Simulation summary

## wurtzite GaN, B_{Ga}–F_{N} pair, charge +1, spin 1/2, about C1 symmetry, nucleus: N with 4 Ga at 1.93 to 1.96 Å, 1.96 Å from the atom with the most spin
PBEsol on HSE06 geometries results
remark: this charge is never the stable one
¹⁴N isotropic hyperfine coupling constant: 35.9 MHz
dipolar hyperfine coupling T of ¹⁴N (A∥ = A_iso + 2T): 2.67 MHz
¹⁴N nuclear quadrupole coupling constant: 0.45 MHz
Voronoi spin population of the atom: 0.067 electrons

## wurtzite AlN in P63mc, Mg on Al's site next to interstitial H, charge -1, spin 1/2, about Cs symmetry, nucleus: N with 4 Al at 1.87 to 1.92 Å and 1 H at 2.14 Å, 2.14 Å from the atom with the most spin
r²SCAN on HSE06 geometries results
remark: this charge is never the stable one; in a test radical the isotropic part was over 25% off the all-electron value
¹⁴N isotropic hyperfine coupling constant: 12.4 MHz
dipolar hyperfine coupling T of ¹⁴N (A∥ = A_iso + 2T): 2.96 MHz

## corundum (Al2O3), F_{O}–N_{O} pair, charge +1, spin 1/2, about C1 symmetry, nucleus: N with 4 Al at 1.88 to 2.10 Å, part of the defect and with the most spin
DD-PBE0 on HSE06 geometries results
¹⁴N isotropic hyperfine coupling constant: 21.3 MHz
dipolar hyperfine coupling T of ¹⁴N (A∥ = A_iso + 2T): 38.8 MHz
¹⁴N nuclear quadrupole coupling constant: 6.08 MHz
Voronoi spin population of the atom: 0.828 electrons

## cubic Y2O3 in Ia-3, no. 206, Ca_{Y}–N_{O} pair, charge -1, spin 1/2, on the Y site with 6 O at a mean 2.28 Å, about C1 symmetry, nucleus: N with 3 Y at 2.27 to 2.34 Å and 1 Ca at 2.51 Å, part of the defect and with the most spin
r²SCAN on HSE06 geometries results
remark: in a test radical the isotropic part was over 25% off the all-electron value
¹⁴N isotropic hyperfine coupling constant: 36.3 MHz
dipolar hyperfine coupling T of ¹⁴N (A∥ = A_iso + 2T): 36.4 MHz

## h-BN in P63/mmc, Si on B's site next to a vacancy of N, at the measured lattice, charge +1, spin 1/2, about C2 symmetry, nucleus: N with 3 B at 1.41 to 1.45 Å, 1.41 Å from the atom with the most spin, mean of 2 alike
HSE06 results
¹⁴N isotropic hyperfine coupling constant: 13.5 MHz
dipolar hyperfine coupling T of ¹⁴N (A∥ = A_iso + 2T): 2.45 MHz
¹⁴N nuclear quadrupole coupling constant: -0.30 MHz
asymmetry parameter η: 0.10
Voronoi spin population of the atom: 0.030 electrons
PAW-sphere s spin population of the atom: 0.004 electrons

## beta-Si3N4 in P63/m, Ag on Si's site, charge -1, spin 1, about Cs symmetry, nucleus: N with 2 Si at 1.67 to 1.68 Å and 1 Ag at 2.08 Å, 2.08 Å from the atom with the most spin
r²SCAN on HSE06 geometries results
remark: in a test radical the isotropic part was over 25% off the all-electron value
¹⁴N isotropic hyperfine coupling constant: 24.8 MHz
dipolar hyperfine coupling T of ¹⁴N (A∥ = A_iso + 2T): 9.53 MHz

## Si2N2O in Cmc21, no. 36, B_{Si}–F_{O} pair, charge -1, spin 1/2, about C1 symmetry, nucleus: N with 3 Si at 1.69 to 1.79 Å, 1.79 Å from the atom with the most spin
DD-PBE0 on HSE06 geometries results
remark: this charge is never the stable one
¹⁴N isotropic hyperfine coupling constant: 10.0 MHz
dipolar hyperfine coupling T of ¹⁴N (A∥ = A_iso + 2T): 1.26 MHz
¹⁴N nuclear quadrupole coupling constant: -2.20 MHz
Voronoi spin population of the atom: 0.027 electrons

## zinc-blende InP in F-43m, N on P's site next to a vacancy of In, charge -2, spin 1/2, about Cs symmetry, nucleus: N with 3 In at 2.11 to 2.12 Å, part of the defect, 4.65 Å from the atom with the most spin
PBEsol on HSE06 geometries results
¹⁴N isotropic hyperfine coupling constant: 0.71 MHz
dipolar hyperfine coupling T of ¹⁴N (A∥ = A_iso + 2T): 1.02 MHz
¹⁴N nuclear quadrupole coupling constant: -3.23 MHz
Voronoi spin population of the atom: 0.023 electrons

## zircon (ZrSiO4), Al_{Si}–N_{O} pair, charge +3, spin 1/2, about C1 symmetry, nucleus: N with 1 O at 1.16 Å, part of the defect and with the most spin
DD-PBE0 on HSE06 geometries results
¹⁴N isotropic hyperfine coupling constant: 20.4 MHz
dipolar hyperfine coupling T of ¹⁴N (A∥ = A_iso + 2T): 42.2 MHz
¹⁴N nuclear quadrupole coupling constant: 7.44 MHz
Voronoi spin population of the atom: 0.707 electrons